DFT results

Within PBEsol, NbRh₂Cu₃Al₂ (P3m1) is found to have a formation energy from the elements of -0.25 eV/atom. Co₃CuIn₂ (P3m1) was studied in PBEsol, where its formation energy from the elements equals 0.40 eV/atom. BaPdSn₃ (I4mm) was studied in SevenNet-l3i5 (machine-learned potential), where its formation energy from the elements equals -0.64 eV/atom. ordered In₀.₅Ga₀.₅Cl₃ (C2) was studied in LDA, where its formation energy from the elements equals -1.31 eV/atom.